Calculated properties

When a surface Ru atom (bonded to 9 Ru, and to Cl of the adsorbate; level with the adsorbate-free surface's top heavy atom; one of 6 alike) beside intact adsorbed ZrCl4 on adsorbate-free Ru(0001) (coverage 0.99 per nm²) is calculated with r2SCAN+rVV10, the minimum Ru–Ru bond length is 2.57 Å, the longest Ru-Ru bond distance is 2.73 Å and the substrate–adsorbate bond distance d(Ru–Cl) is 2.62 Å.